## Al3Sc (space group Pm-3m), Ru on Al's site
PBEsol results
remark: not checked against measurements
formation energy relative to the most stable Ru site in the extreme Al-rich limit, where a native defect has zero formation energy: 0.56 eV
formation energy relative to the most stable Ru site in the extreme Sc-rich limit, where a native defect has zero formation energy: 0.00 eV
formation energy relative to the most stable Ru site, at the midpoint of the chemical potential range: 0.00 eV

## niobium trialuminide (space group I4/mmm), ruthenium atom occupying a niobium lattice site (Ru_Nb), D0₂₂ phase
PBEsol results
remark: not checked against measurements
formation energy relative to the most stable Ru site in the extreme Al-rich limit, where a native defect has zero formation energy: 0.00 eV
formation energy relative to the most stable Ru site in the extreme Nb-rich limit, where a native defect has zero formation energy: 0.80 eV
formation energy relative to the most stable Ru site, at the midpoint of the chemical potential range: 0.00 eV

## nickel monosilicide (space group Pnma), ruthenium atom occupying a silicon lattice site (Ru_Si)
PBEsol results
remark: not checked against measurements
formation energy relative to the most stable Ru site in the extreme Ni-rich limit, where a native defect has zero formation energy: 1.28 eV
formation energy relative to the most stable Ru site in the extreme Si-rich limit, where a native defect has zero formation energy: 5.41 eV
formation energy relative to the most stable Ru site, at the midpoint of the chemical potential range: 3.35 eV